First-principles data

| compound | symmetry | case | theory | remark | result | expt. |
|---|---|---|---|---|---|---|
| BeCd$_{4}$Se$_{2}$Te$_{3}$ | Cm, No. 8 | +1% axial strain in the [001] direction | r2SCAN | - | a 22.68 angstrom; cell parameter along the b axis 4.352 angstrom; length of lattice vector c 6.295 angstrom; ρ$_{calc}$ 5.556 g/cm^3; average nearest-neighbor distance ⟨d$_{NN}$⟩ 2.575 angstrom; minimum distance from Cd to its nearest neighbors 2.665 angstrom | - |
| ordered ZnTe$_{0.25}$S$_{0.25}$Se$_{0.5}$ | P3m1, No. 156 | biaxial ε$_{∥}$ = +1%, (0001) plane | r2SCAN | - | strain component in the direction normal to (0001) -0.600 % | - |
| Ga3AlP3As | Amm2 | +1.2% uniaxial strain along [100] | GFN1-xTB (tight binding) | - | E$_{strain}$ 0.905 meV per atom; uniaxial stress σ (positive in tension) 1.076 GPa | - |
| HfW | Pm-3m | - | WC | doubtful: it includes the strain energy of another functional's geometry | ΔE relative to P4/mmm -162.0 meV per atom | - |
| ScInGa$_{2}$O$_{6}$ | R3, No. 146 | +1.5% equibiaxial strain in (0001), other strain components zero | PBEsol | doubtful | hole eff. mass (directional harmonic avg.) 2.028 mₑ | - |
| InAlS$_{3}$ | P6$_{3}$/mmc, No. 194 | +0.5% axial strain in the [11$\bar{2}$0] direction | SevenNet-l3i5 (machine-learned potential) | - | cell volume per atom 21 A^3/atom | - |
| TaNbO$_{5}$ | Pm, No. 6 | biaxial ε$_{∥}$ = +2%, (010) plane | PBE | - | average electron effective mass 0.78 mₑ | - |
| SnSi3 | R3m | +1.5% uniaxial strain along [0001] | PBEsol | - | E$_{strain}$ 2.292 meV per atom; uniaxial stress σ (positive in tension) 2.079 GPa | - |
| MnAu$_{2}$ | I4/mmm, No. 139 | pressurized to 15 GPa | LDA | - | net magnetization 1.3 μ_B/atom | MnAu2 (tetragonal, I4/mmm) at ambient pressure: saturation moment per atom 1.13 μB (in a saturating field, field-induced ferromagnetic state, fields up to 300 kOe, pulsed-field magnetization) |
| AlAg$_{3}$ | Pm$\bar{3}$m, No. 221 | - | PET-OMat-S (machine-learned potential) | without LO-TO splitting | highest-frequency Γ mode without LO–TO splitting 185 cm^-1 | - |
| NaCl-type calcium selenide | - | +2.4% axial strain along [111] at fixed cross-section | LDA | - | E$_{strain}$ 4.251 meV per atom; uniaxial stress σ (positive in tension) 2.282 GPa | - |
| AgLi3H8N4 | I-4 | +1.5% biaxial strain in the (001) plane | PBEsol | doubtful | hole eff. mass (directional harmonic avg.) 2.507 mₑ | - |